DFT results

* TiPt2 (Cmcm): r²SCAN Bader partial charge averaged over Ti sites 1.64 e, Bader partial charge averaged over Pt sites -0.82 e
* CsF₈H₂W (P-1, no. 2): r2SCAN+U μ_0M_s 0.058 T
* GdS₃Sc (Pnma, no. 62): r²SCAN effective electron mass in the a direction 2.0 m_e, electron effective mass m_e* along the c direction 3.2 m_e, electron effective mass along the b axis 6.1 m_e
* CoFeMn₆ (P4/mmm, no. 123): r²SCAN Mn 3d electron count per atom (filled states) 5.7, mean energy of the filled manganese 3d states measured from the Fermi level -3.21 eV, Fe 3d electron count per atom (filled states) 7.0, mean energy of the filled iron 3d states measured from the Fermi level -1.51 eV, Co 3d electron count per atom (filled states) 7.9, mean energy of the filled cobalt 3d states measured from the Fermi level -2.27 eV
* AsNaO₆Te (P-31c, no. 163): r²SCAN distance to the convex hull 0.0 meV atom⁻¹, atomization energy per atom 3.97 eV atom⁻¹, mass density 4.78 g/cm^3, spin-orbit-corrected formation energy per atom -1.376 eV atom⁻¹
* Ca₃GaMg (Pm-3m, no. 221): r²SCAN Ga 4s electron count per atom (filled states) 1.7, mean energy of the filled gallium 4s states measured from the Fermi level -5.71 eV, Ga 4p electron count per atom (filled states) 3.7, mean energy of the filled gallium 4p states measured from the Fermi level -1.14 eV
* BaCuSb (P6₃/mmc, no. 194): r2SCAN+rVV10 Bader partial charge averaged over Ba sites 1.30 e, Bader partial charge averaged over Cu sites -0.22 e, Bader partial charge averaged over Sb sites -1.08 e
* Ba₃I₂Pb (C2/c, no. 15): r2SCAN+rVV10 nearest-neighbour Ba–Pb distance 3.42 Å, nearest-neighbour Ba–I distance 3.57 Å
* AuF₆Mn (C2/c, no. 15): r2SCAN+U shifted to the HSE06 gap calculated energy difference ΔE (absorption onset minus band gap) 0.59 eV, direct optical absorption onset E_onset at 10 μm⁻¹ 2.75 eV, direct optical absorption coefficient α at λ = 589 nm 0.00 per μm, ideal solar cell efficiency η (thickness L = 0.5 μm, direct absorption) 7.8 %
* Au₅Sc (P-62m, no. 189): r²SCAN N(E_F) with SOC 0.46 per eV per atom
* S₄VY (P-1, no. 2): HSE calculated minimum direct band gap 2.37 eV, calculated band-gap energy (incl. SOC) 2.22 eV
* Ba₂RhSn₂ (C2/m, no. 12): r²SCAN product of resistivity and electron mean free path along the least favourable axis 75.8 ×10⁻¹⁶ Ω m²
* Pd₁₂TaZn₃ (P4/mmm, no. 123): r²SCAN Bader partial charge averaged over Ta sites 1.67 e, Bader partial charge averaged over Pd sites -0.28 e, Bader partial charge averaged over Zn sites 0.55 e
* C₁₁H₁₀N₂O₂ (P2₁, no. 4): HSE calculated minimum direct band gap 4.38 eV, calculated band-gap energy (incl. SOC) 4.38 eV
* Ag₂Br₆ILi (P1, no. 1): r2SCAN+rVV10 magnitude of C_Q(I) 2450 MHz, I NQR frequency ν_NQR (highest line) 733 MHz
* Sc5SbTe4 (I4/m), 121Sb Mössbauer spectrum: r2SCAN+rVV10 isomeric shift of Sb referred to InSb 1.72 mm/s, e²qQ for Sb -1.68 mm/s, electric field gradient (EFG) V_zz at antimony nuclei 3.84 ×10²¹ V/m², quadrupole asymmetry parameter for antimony 0.00
* Ba₅O₂₁Tm₈Zn₄ (I4/m, no. 87): r²SCAN electric field gradient (EFG) V_zz at zinc nuclei 4.03 ×10²¹ V/m², quadrupole asymmetry parameter for zinc 0.29, magnitude of C_Q(Zn) 11.9 MHz, Zn NQR frequency ν_NQR (highest line) 3.51 MHz
* CuPdSn₂Sr (I-4m2, no. 119), 119Sn Mössbauer spectrum: r²SCAN chemical isomer shift of tin relative to SnO₂ or CaSnO₃ 1.88 mm/s, Sn quadrupole splitting -0.94 mm/s, electric field gradient (EFG) V_zz at tin nuclei 11.3 ×10²¹ V/m², quadrupole asymmetry parameter for tin 0.11
* KAgYCl5 (C2/c): r2SCAN+rVV10 distance to the convex hull 57 meV atom⁻¹, atomization energy per atom 3.95 eV atom⁻¹, mass density 3.01 g/cm^3
* BNi₃O₅ (P2/m, no. 10): r2SCAN+U (remark: metallic, and in good metals electrons carry most of the heat) K/μ 2.53, longitudinal speed of sound 7.38 km s⁻¹, sound velocity v_T (shear mode) 3.76 km s⁻¹, mean sound speed 4.21 km s⁻¹, Debye temp. 600 K, κ_L,min 1.9 W m-1 K-1
* Al₇La₆ (R-3m, no. 166): r²SCAN heat of formation -0.42 eV atom⁻¹
* BaRu2Ge2B (P4/mmm): r²SCAN modulus of rigidity 68.9 GPa, elastic modulus 167 GPa, negative ratio of transverse to axial strain 0.21, mass density 7.41 g/cm^3, incompressibility K 78.8 GPa, universal anisotropy index A^U 1.4
* BrCl₃CuGa (P1, no. 1): HSE calculated minimum direct band gap 3.73 eV, calculated band-gap energy (incl. SOC) 3.69 eV
* Ca₃LaMg₄ (P4/mmm, no. 123): r²SCAN wavelength of the reflectance dip 390 nm, reflectance at the local minimum of the reflection spectrum 54 %
* MgO₆PtSc₂ (R-3, no. 148): r2SCAN shifted to the HSE06 gap direct optical absorption onset E_onset at 1 μm⁻¹ 4.08 eV, calculated energy difference ΔE (absorption onset minus band gap) 0.10 eV, direct optical absorption onset E_onset at 10 μm⁻¹ 4.42 eV, direct optical absorption coefficient α at λ = 589 nm 0.00 per μm, ideal solar cell efficiency η (thickness L = 0.5 μm, direct absorption) 0.0 %
* Cl₆Fr₂NaNp (Fm-3m, no. 225): r2SCAN+rVV10 distance to the convex hull 0.0 meV atom⁻¹, mass density 4.75 g/cm^3, spin-orbit-corrected formation energy per atom -2.366 eV atom⁻¹
* YPd8Ag2 (C2/m): r²SCAN CIELAB lightness 81, CIELAB red-green coordinate a* -1, CIELAB b* (+ yellow, − blue) 3, CIELAB chroma 3
* ScNiZn (Pnma): r²SCAN V/N 15.3 A^3/atom
* IrZn₁₁Zr (C2/m, no. 12): r²SCAN heat of formation -0.20 eV atom⁻¹
* Cu2FeGeS4 (I-4): r²SCAN conduction-band effective mass parallel to the ab plane 4.9 m_e, electron effective mass m_e* along the c direction 1.5 m_e
* C₉H₂₅NOPbSi₂ (P-1, no. 2): r2SCAN+rVV10 heat of formation -0.28 eV atom⁻¹
* C8H7NdO9 (P-1): r2SCAN+rVV10 second-order elastic constant C24 3.5 GPa, second-order elastic constant C25 1.5 GPa, second-order elastic constant C26 -15.3 GPa, second-order elastic constant C34 5.2 GPa, second-order elastic constant C35 -0.9 GPa, second-order elastic constant C36 -1.7 GPa